Calculated properties

r2SCAN+U gives Mn3Fe(PO4)4 [Pm] a Fe magnetic moment of 3.97 μ_B. r2SCAN+U+rVV10 gives Cs3SrCr2Cl9 [C2] a Cr magnetic moment of 3.45 μ_B. r2SCAN+U predicts that Cu3Ni4ZrO12 [Im-3] has a Cu magnetic moment of 0.33 μ_B, a Ni magnetic moment of 1.14 μ_B and an O magnetic moment of -0.06 μ_B. DFT (r2SCAN) gives MnNi7As2Te2 [I4/mmm] a Mn magnetic moment of 3.65 μ_B and an As magnetic moment of -0.03 μ_B. DFT (r2SCAN) gives Rb2CuCr4O14·2H2O [P-1] a Cu magnetic moment of 0.71 μ_B. r2SCAN+rVV10 predicts that CrHfTe4 [P2/m] has a Cr magnetic moment of 3.03 μ_B. DFT (r2SCAN) predicts that Eu2PdH6 [I4/mmm] has a Eu magnetic moment of 6.55 μ_B and a Pd magnetic moment of 0.05 μ_B. DFT (r2SCAN) predicts that Li4PdCrO6 [C2] has a Cr magnetic moment of 1.67 μ_B. DFT (r2SCAN) gives BaZn3F9 [P6/mmm] a Zn magnetic moment of 0.09 μ_B. r2SCAN+U gives CeU2O6 [Immm] a Ce magnetic moment of 0.43 μ_B and a U magnetic moment of 1.56 μ_B. DFT (r2SCAN) predicts that Ca4MnNb3N8 [R-3m] has a Mn magnetic moment of 3.78 μ_B and a Nb magnetic moment of 0.06 μ_B. DFT (r2SCAN) predicts that Fe3Co [Cmmm] has a Co magnetic moment of 1.91 μ_B.